Formula; System; Method; Remark; Lowest unoccupied eigenvalue of the reacted slab, referenced to the vacuum level, with no gas-phase products present [eV]
amorphous SiO2 slab carrying 4.1 F atoms per nm² of surface; "etch step (*O)SiF3 + HF(g) + HF(g) → *OH + HF(g) + SiF4(g) (HF breaking the last Si-O back bond, with a second HF as the proton's relay; once the site has reacted with 2 HF), initial coordination shell of the reacting Si: 3 F at 1.56, 1.57 and 1.57 Å plus 1 O at 1.60 Å, scissile bond 1.60 Å, supercell area 1.45 nm²"; r²SCAN+rVV10; "one edge is a state of the slab's back; one patch of a glass that a learned potential made; one site of one small amorphous model; the surface is metastable, as it has a lower form"; -1.99